DFT results

[rev-vdW-DF2] Zn(C2H5)* + H* → Zn* + C2H6* on the Rh(111) surface (remark: this method puts whole depositions too far uphill): reaction energy (each species adsorbed separately) = -0.15 eV
[r²SCAN + T-matrix and Boltzmann transport] monoclinic hafnium dioxide, oxygen vacancies, fourfold O site, charge +2, no free-carrier scattering, averaged over directions (remark: this method missed its lab check on dopants that give free carriers; the defect's scattering is probably a little low; the host's anharmonic force constants fit less well than usual; a lower structure may have been missed; this charge state may not be the stable one): lattice thermal conductivity at 300 K (1e17 defects/cm³) = 13.0 W/(m K), lattice thermal conductivity at 300 K (1e18 defects/cm³) = 13.0 W/(m K), lattice thermal conductivity at 300 K (1e19 defects/cm³) = 12.6 W/(m K), lattice thermal conductivity at 300 K (1e20 defects/cm³) = 10.4 W/(m K), lattice thermal conductivity at 300 K (1e21 defects/cm³) = 5.56 W/(m K)